With LDA, we obtain for Sb_{P} (4-fold site) in tetragonal Cu4Sr2GeP3 (space group P-4m2, no. 115) (1 out of 12) (remark: doubtful: it includes the strain energy of another functional's geometry) a ΔE_sub of 0.63 eV.

With r²SCAN, we obtain for Ga_{In} (6-fold site) in trigonal BiIn5Ag2Ni2 (space group P3m1, no. 156) (1 out of 15) a N(E) within ~0.4 eV of EF of 0.412 states/eV per atom.

With r²SCAN, we obtain for a neutral Cr-on-Pd antisite (site 3 of 4) in ScCr2Pd9 (space group P4/mmm) (48-atom cell) (remark: not the ground state) an average outward relaxation of the first-neighbor shell around the defect of -0.008 Å and a maximum host-atom displacement of 0.093 Å.

With PET-OMat-S (machine-learned potential), we obtain for YRhZn3Cd (space group R3m) a bulk modulus B of 82 GPa.

With PBEsol, we obtain for the (101) surface of NbAu4 (space group I4/mmm) (11.4 Å film) a theoretical energy band gap of 0.00 eV.

With r²SCAN, we obtain for neutral V_{Br} in trigonal MnCa2Br6 (space group P-31m, no. 162) (calculated in a cell of 27 atoms) a M_tot per cell of 14 Bohr magnetons and a maximum atom-resolved spin moment of 4.620 Bohr magnetons.

With r²SCAN+rVV10, we obtain for As_{P} (4-fold site) in triclinic magnesium tetraphosphide (space group P-1, no. 2) (1 out of 24) (remark: doubtful: it includes the strain energy of another functional's geometry) a ΔE_sub of 0.24 eV.

With r²SCAN, we obtain for neutral H_{i} in trigonal Zn4HgCdS6 (space group P3m1, no. 156) (calculated in a cell of 36 atoms) a maximum host-atom displacement of 0.534 Å.

Calculations on Au_{Co} (site 1 of 5) in trigonal Co5Fe3 (space group P3m1, no. 156) (doped with 20% gold) with PBEsol+SOC yield a N(E) within ~0.4 eV of EF of 1.222 states/eV per atom, a maximum atom-resolved spin moment of 2.694 Bohr magnetons and a maximum absolute site-resolved orbital moment m_orb of 0.108 Bohr magnetons.

Calculations on Sc_{Nb} in monoclinic Mo2Nb2C3 (space group C2/m, no. 12) (1 out of 8) with HISS+SOC yield a N(E) within ~0.4 eV of EF of 0.289 states/eV per atom.

With MACE-MPA-0 (machine-learned potential), we obtain for the (010) surface of BaAs3 (space group P21/c) (15.7 Å film) a surface energy γ of 0.35 J m-2.

With TASK, we obtain for a sheet of TiCl2 (space group R3m) (1 layer) a CBM depth below vacuum of 3.05 eV.

With PBEsol, we obtain for the tetragonal Ga2Rh2Y (1 0 0) surface (space group P4/nmm, no. 129) (8.4 Å thick film) a surface energy γ of 1.53 J m-2.

With r²SCAN+D3(BJ), we obtain for ZrTiSi4 (space group Pmma) an enthalpy of formation of -0.65 eV atom⁻¹.

With r²SCAN, we obtain for Au_{Zn} in monoclinic ZnN6 (space group C2, no. 5) (doped with 12.5% gold) (remark: doubtful: the cell isn't fully relaxed) a theoretical largest spacing between adjacent energy levels near the Fermi level of 2.245 eV and a theoretical HOMO-LUMO gap of 0.636 eV.

With r²SCAN+rVV10, we obtain for cubic Ni6Pd2N (space group Fm-3m, no. 225) an enthalpy of formation of 0.05 eV atom⁻¹.

Calculations on rhombohedral Cd2Mg2S3Se (space group R3m, no. 160) with DD-RSH-CAM yield a theoretical largest spacing between adjacent energy levels near the Fermi level of 2.908 eV and a theoretical HOMO-LUMO gap of 2.908 eV.

With MS1, we obtain for neutral V_{Cu} (next to 10 Cu and 2 Si) in cubic Cu7Si (space group Fm-3m, no. 225) (calculated in a cell of 32 atoms) a N(E) within ~0.4 eV of EF of 0.286 states/eV per atom.

Calculations on tetragonal In2Pt18TiHf3 (space group I4mm, no. 107) with OFR2 (remark: doubtful: it includes the strain energy of another functional's geometry) yield a ΔH_mix relative to Ti2Pt9In (P4/mmm) and Hf2Pt9In (P4/mmm) of 2.705 meV/atom.

Calculations on a (10-10) film of Cs2CaCdI6 (about 7 Å thick) with HISS yield a theoretical smallest direct gap of 4.087 eV.

With HSE06, we obtain for neutral Ni_{Cu} (site 2 of 2) in tetragonal Cu3NiSc4 (space group P4/mmm, no. 123) (calculated in a cell of 32 atoms) a N(E) within ~0.4 eV of EF of 0.568 states/eV per atom.

With PBEsol, we obtain for the tetragonal Ga2Au2Y (1 0 0) surface (space group I4/mmm, no. 139) (7.9 Å thick film) a work function Φ of 4.23 eV.

With PBEsol, we obtain for orthorhombic Co2MnGe (space group Cmmm, no. 65) a N(E) within ~0.4 eV of EF of 0.474 states/eV per atom, a near-EF spin polarization of 46.93 % and a maximum atom-resolved spin moment of 2.889 Bohr magnetons. Experimentally, Co2MnGe (Fm-3m) has an ordered moment of 3.61 μB (for Mn, spin moment, neutron scattering).

Calculations on SrMg5P4 (space group P-3m1) with HSE06 yield an effective mass of electrons of 0.49 m_0.